[HSE06 on r2SCAN geometries] amorphous InGaZnO4 of low density (5.24 g/cm³), O atom (bonded to 1 In, 1 Ga and 1 Zn at 1.82 to 2.11 Å), defect-free, quenched sample 6 (remark: such values missed their lab check; a learned potential made the glass): ¹⁷O C_Q = 3.42 MHz